Computed values

| formula | space group | case | functional | remark | result |
|---|---|---|---|---|---|
| amorphous SiO$_2$ capped with amorphous ZrO$_2$ | - | O vacancy (charge 0; 0.3 Å into the amorphous ZrO2 from the interface; nearest its centre are Si at 1.4 Å, Zr at 2.0 Å and O at 2.5 Å) in a stack | PBEsol on HSE06 geometries | atoms' shifts narrowly missed their lab check; one small model of the interface | change in initial-state O 1s binding energy caused by the defect at one atom 3.4 Å from its centre 0.02 eV; change in initial-state Zr 3d binding energy caused by the defect at one atom 3.5 Å from its centre -0.08 eV; change in initial-state O 1s binding energy caused by the defect at one atom 3.5 Å from its centre -0.02 eV; change in initial-state O 1s binding energy caused by the defect at one atom 3.6 Å from its centre -0.18 eV; change in initial-state Si 2p binding energy caused by the defect at one atom 3.7 Å from its centre -0.23 eV |
| bixbyite In2O3 | Ia-3 | Mg on In's site next to a vacancy of In, on the In site with 6 O neighbours at a mean 2.18 Å and the In site with 6 O neighbours at a mean 2.19 Å, net spin 4 μB at charge +2 and 3 μB at charge +1 | HISS | the same atoms are lower as another defect; such values missed their lab check | vertical emission energy for radiative capture of an electron by the defect in charge state +2 1.33 eV |
| am-InGaZnO$_4$ with a surface OH concentration of 6.9 per nm² | - | C atom (in C6H17HfN2O; bonded to 2 H, N and C; C-N 1.49 Å, C-C 1.52 Å) of the adsorbed product of the step O-Hf(NEtMe)3* + H2O → O-Hf(NEtMe)2(OH)* + HNEtMe (earlier: Hf(NEtMe)4 binds at O-H and loses NEtMe as HNEtMe), θ = 0.86 nm⁻² | r2SCAN ΔSCF on r2SCAN+rVV10 geometries | its lab check passed, but had no case like this; one small patch, and a learned potential made the glass; the surface is metastable, as it has a lower form; the product may have lower forms | C 1s binding energy (referenced to the vacuum level of the adsorbate-free surface, calibrated to one measured line) 290.16 eV |
| amorphous 1:4:1 indium-gallium-zinc oxide | - | O atom (bonded to 2 In and 1 Ga; 3.94 Å from the defect) at interstitial H (charge +1; as a hydroxyl; nearest metals Ga at 2.2 Å, Zn at 2.4 Å, Ga at 2.7 Å, In at 2.8 Å and In at 2.9 Å) | r2SCAN meta-GGA | not checked against measurements; a learned potential made the glass; without the cell's charged background, about 0.2 eV higher per unit of positive charge; with the core hole its sign may differ | O 1s XPS binding energy shift (initial-state approximation) referenced to the mean of all O sites in the defect-free film 0.25 eV; ΔE$_B$(O 1s, initial state) with respect to the same site in the defect-free cell 0.13 eV |
| amorphous Ga-Zn-O with Ga:Zn = 1:1 | - | O atom (bonded to 1 Ga and 2 Zn; 3.14 Å from the defect) at an O vacancy holding two H (charge +2; as one H on metal and a hydroxyl; the missing O was bonded to 1 Ga and 2 Zn; nearest metals Ga at 1.7 Å, Zn at 2.1 Å, Zn at 2.1 Å, Zn at 2.9 Å and Zn at 3.8 Å) | HSE06 on r2SCAN geometries | such values missed their lab check; a learned potential made the glass | ¹⁷O quadrupolar coupling constant C_Q 3.84 MHz |
| amorphous Si$_3$N$_4$ with 4.3 NH$_2$/nm² and 4.3 NH/nm² | - | band of the rock of NH2 bonded to Si (the higher in wavenumber of 2 such; one mode per cell) at the reacting site after the step N-H* + Hf(NMe2)4 → N-Hf(NMe2)3* + HNMe2, A$_{cell}$ = 1.2 nm² | DFT (PBEsol) | not checked against measurements; one small patch, and a learned potential made the glass; the product may have lower forms; rough, from few k-points | in-plane IR intensity per cell (x + y) 110 km/mol |
| AlN(10$\bar{1}$0) with 1 ML OH atop surface Al and 1 ML H atop surface N (one per site) | - | band of the antisymmetric Al-N stretch of NH bonded to three Al (2 modes per cell) at the reacting site before the step O-H* + MoO2Cl2 → O-MoO2Cl* + HCl, A$_{cell}$ = 0.9 nm² | DFT (PBEsol) | - | avg. bond length (stretching bonds) 1.891 Å |
| Ge (germanium) | Fd$\bar{3}$m | Ni interstitial at the 90° Shockley partial dislocation, Burgers vector 1/6⟨112⟩, line along ⟨110⟩, glide plane (111), core structure: glide set, with the double-period reconstruction, one defect per 16.1 Å of line | HSE06 on r2SCAN geometries | the same calculation in r2SCAN missed its lab check in Si; an electronic state is unsure | dislocation binding energy for a Fermi level 0.04 eV above the valence band maximum, positive if attractive 0.60 eV; dislocation binding energy for a Fermi level 0.61 eV above the valence band maximum, positive if attractive 0.60 eV |
| short-circuited capacitor of orthorhombic Pca2_1 Hf$_{0.5}$Zr$_{0.5}$O$_2$(001) with ZrN(001) electrodes | - | 8 cation planes thick, ordered alloy, rock-salt ZrN strained to fit the film, abrupt single-domain model, polarization counted from cubic fluorite, polarized from bottom to top, with one O moved from the film's outermost layer into the electrode at the bottom interface, one per 53 Å², neutral cell, planes counted from the interface that the polarization points away from | r2SCAN+rVV10 | not checked against measurements; the defect may be spread over several sites | DOS at the Fermi level in cation layer 7 0.034 per eV per cation; DOS at the Fermi level in cation layer 8 0.12 per eV per cation |
| CH3CH2CHC adsorbed on Al/Cu-terminated θ-CuAl2(101) | - | - | rev-vdW-DF2 | this method missed its lab check | formation energy referenced to gas-phase CH$_4$ and H$_2$ 3.76 eV |
| ordered Hf$_{0.5}$Zr$_{0.5}$O$_2$ | P2$_1$ | Sc substituting for Zr (ScZr), ordered alloy | HSE06 hybrid DFT | less sure for a partly filled d or f shell; the host's gap may be too narrow; not checked against measurements | (+/-) CTL above the VBM 1.04 eV; (+/-) CTL below the CBM 4.70 eV |
| AlTa$_2$C | P6$_3$/mmc | Si hopping between interstitial positions | HSE06 on r2SCAN geometries | not checked against measurements; a hybrid on so coarse a k-mesh is unreliable in a metal | activation energy for migration within the (001) plane 0.43 eV |
| BaF$_2$ (barium fluoride) | Fm$\bar{3}$m | fluorite structure, (001)[100] shear, other stress components relaxed | DFT (PBEsol) | not checked against measurements; in r2SCAN an instability sets in before the peak | shear strain (engineering) at peak stress 38.5 % |
| clean (110) surface of molybdenum | - | C atom (in C5H5Co; bonded to H, 2 C and Co; one of 5 alike) of the adsorbed product of the step CoCp2 → Co(C5H5)* + C5H5*, θ = 0.89 nm⁻² | r2SCAN ΔSCF on r2SCAN+rVV10 geometries | not checked against measurements; the product may have lower forms | C 1s BE shift from C with 4 bonded H neighbors in CH$_4$ vapor (WF of the adsorbate-free surface added) -1.64 eV; initial-state C 1s binding energy shift (vs. C bound to 4 H in gaseous CH$_4$, work function of the adsorbate-free surface added) 2.12 eV; final-state (FS) term of the C 1s CLS (ref. C bound to 4 H in CH$_4$ gas, adsorbate-free surface WF added) -3.76 eV |
| the aqueous cleavage of the Si-N bond of Si(NH2)F2-N(SiH3)2 (a cluster model of silicon nitride) by H2PO4⁻ | - | 3 further explicit waters, etchant at 1 mol/L, associative path | ωB97M-V/SMD//B3LYP-D4 | this method missed its lab check | relative electronic energy of the pre-reactive complex (separated reactants set to zero) -31.5 kJ mol⁻¹; electronic energy of INT1 (adduct) relative to the isolated reactants -73.6 kJ mol⁻¹; electronic energy of the second transition state (2 hydrogen transfers) with respect to the isolated reactants -49.0 kJ mol⁻¹; electronic energy of the second reaction intermediate (adduct) measured from the reactants at infinite separation -98.2 kJ mol⁻¹; electronic energy change from the separated reactants to the third transition state, in which a new Si–O bond is formed -81.9 kJ mol⁻¹; electronic energy of adduct INT3 minus the sum of the electronic energies of the isolated reactants -110.3 kJ mol⁻¹ |
| the reaction SiH2I2* → SiH2I* + I* on Si-terminated MnP-type RhSi(011) (axes b < a < c) precovered with 8.2 I per nm² | - | 1.58 nm² cell | r2SCAN+rVV10//rev-vdW-DF2 | not checked against measurements; the layer rearranges into a higher form than its reference, and a lower one may exist; an adsorbed state may be short-lived | reaction energy for separately adsorbed reactants and products 2.03 eV |